First-principles data

Within WC, triclinic LaY5Sb4As2 [P1] (remark: doubtful: it includes the strain energy of another functional's geometry) is found to have an enthalpy of mixing ΔH_mix from the C2/m end members LaY5Sb6 and LaY5As6 of 23.49 meV per atom.
The neutral Ca vacancy in orthorhombic CaMg2S3 [Immm] (supercell of 30 atoms) was studied in DFT (r2SCAN) (remark: doubtful: the moment doesn't fit the electron count, so bands are partly filled on this k-mesh), where its net spin magnetisation per cell equals 1.343 Bohr magnetons and its largest single-site spin moment (m_max) equals 0.145 Bohr magnetons.
Within hybrid DFT (HSE06), orthorhombic Li5NBr2(010) surface [Immm] (t_film = 9.0 Å) is found to have a computed electronic band gap of 1.89 eV.
monoclinic SrCaIrGaO6 [Cm] was studied in rMS-RPBEl, where its magnetization M equals 0.20 Bohr magnetons per atom.
The neutral Ga vacancy (site 3 of 3) in monoclinic Ga3BN2As2 [Cm] (supercell of 32 atoms) was studied in r2SCAN+D3(BJ), where its electronic density of states near the Fermi level (within about 0.4 eV) equals 0.112 states/eV per atom.
Within vdW-DF2, As at the P position (site 3 of 3) in tetragonal La2Pd3AgP4 [P-4m2] (with 25% arsenic) is found to have an electronic density of states near the Fermi level (within about 0.4 eV) of 0.433 states/eV per atom.
Within r2SCAN+D3(BJ)-ATM, cubic K2VBr6 [Fm-3m] is found to have a largest single-site spin moment (m_max) of 1.205 Bohr magnetons.
Within DFT (r2SCAN), a neutral H interstitial in rhombohedral barium nitride hydride (Ba2NH) [R3m] (28-atom supercell, elemental reference states) is found to have a defect formation energy of 0.11 eV.
A (001) film of Mg2Pd2Ga3 (thickness: approx. 12 Å, indexing: ordered cell, substitution: Al for outermost Ga) was studied in DFT (LDA), where its electron work function equals 3.82 eV.
The (11-20) surface of SrMgZn2Ge2 [P-3m1] (4.3 Å film) was studied in GAM (remark: doubtful: it includes the strain energy of another functional's geometry), where its E_surf equals 0.49 J m⁻².
Within hybrid DFT (HSE06), Pd at the Ge position in eulytine-type bismuth germanate (1 out of 6) (remark: doubtful) is found to have a computed widest gap in the density of states around EF of 1.473 eV. Measurements on undoped Bi4Ge3O12 (eulytite, I-43d) find a band gap of 4.1 eV (298 K, approximate value).
Within DFT (r2SCAN), the (11-20) surface of MgCd4Te5 [R3m] (9.2 Å film) is found to have a valence band maximum below the vacuum level of 5.66 eV.
Within DFT-PBEsol, the (100) facet of orthorhombic trimanganese silicide (Mn3Si) [Pmmn] (t_film = 4.1 Å) (remark: doubtful) is found to have an E_surf of 2.31 J m⁻².
Within HSE06+D3(BJ), neutral Li at an interstitial site in trigonal HfPt4S2Se8 [P-3m1] (45-atom supercell, elemental reference states) (remark: doubtful: it includes the strain energy of another functional's geometry) is found to have a defect formation energy of -1.75 eV.
The neutral Co vacancy in cubic Laves phase YbCo2 (supercell of 24 atoms) was studied in DFT-PBEsol (remark: doubtful), where its electronic density of states near the Fermi level (within about 0.4 eV) equals 2.961 states/eV per atom and its net spin magnetisation per cell equals 19.75 Bohr magnetons.
Within PET-MAD-S 1.6 (machine-learned potential), rhombohedral Sn3CuAg2 [R-3c] is found to have a Hill-averaged shear modulus GH of 9.54 GPa, a VRH-averaged elastic modulus E of 27.39 GPa, a highest Gamma-point phonon wavenumber of the calculated cell of 200.4 cm^-1, an enthalpy of mixing ΔH_mix from the P63/mmc end members SnCu and SnAg of 25.61 meV per atom and a Poisson's ratio (Voigt–Reuss–Hill average) of 0.435.
Ge at the Bi position in tetragonal MnBi2S4 [I41/amd] (1 out of 8) was studied in DFT (r2SCAN) (remark: doubtful: the cell isn't fully relaxed), where its net spin magnetisation per cell equals 0.889 Bohr magnetons and its largest single-site spin moment (m_max) equals 4.344 Bohr magnetons.
The neutral Zn vacancy (4-fold site) in hexagonal YZn3P3 [P63/mmc] (supercell of 42 atoms) was studied in WC, where its computed E_gap (HOMO-LUMO) equals 0.000 eV.
Within B3LYP, monoclinic Sn2Si3C2Ge3 [C2] is found to have a computed widest gap in the density of states around EF of 1.119 eV and a computed E_gap (HOMO-LUMO) of 1.119 eV.
Within DFT (r2SCAN), rhombohedral Na2Li2SrP2(11-20) surface [R-3m] (t_film = 11.1 Å) is found to have an E_surf of 0.73 J m⁻².
orthorhombic Sr2ZnSb2(100) surface [Cmc21] (t_film = 9.2 Å) was studied in DFT (r2SCAN), where its mean nearest-neighbour (NN) spacing equals 2.871 Å, its film thickness t from the outermost nuclear positions equals 7.474 Å and its minimum atomic pair distance r_min equals 2.620 Å.
Within r2SCAN+SOC, a neutral Al antisite on the La site in cubic La3AlO [Pm-3m] (40-atom supercell, elemental reference states) (remark: doubtful) is found to have a defect formation energy of 2.00 eV.
Zn5In2Te4Se4 [C2] was studied in DFT (r2SCAN), where its harmonic mean of the directional hole effective masses equals 0.335 m₀ and its enthalpy of mixing ΔH_mix from the I-4m2 end members Zn5In2Se8 and Zn5In2Te8 equals 19.04 meV per atom.
Cd3Hg2Se5 [R3m] was studied in DFT (r2SCAN), where its computed electronic band gap equals 0.19 eV.